DFT results

heavily antimony-doped ZnO (P63mc, 6.25% of the zinc replaced, 2.6×10²¹ dopant atoms/cm³), periodic array of neutral dopants, at the undoped r2SCAN lattice, site symmetry 1, no spin-orbit coupling by LAK on r2SCAN geometries (remark: not checked against measurements; another form is close in energy, and other methods may prefer it; the mass is rough, as the band is strongly mixed) -> carrier group velocity at the Fermi surface divided by that of the pristine host band, corrected for the array's zone folding 0.78
the gas-phase reaction TiCpCl3 → TiCl3 + Cp by ωB97M(2)//PBE0-D3(BJ) (remark: not checked against measurements) -> reaction enthalpy at 298 K 332.2 kJ/mol